Calculated properties

We ran PET-OMat-S (machine-learned potential) on PdCoNiAuIn6 (space group Pm) (+3% biaxial strain in the (001) plane) and found that its atomic volume is 21 Å³/atom.